Calculated properties

HSE12s predicts that Al4ScY3 (space group Im-3m) has a density of states within about 0.2 eV of the Fermi energy of 0.262 states/eV per atom.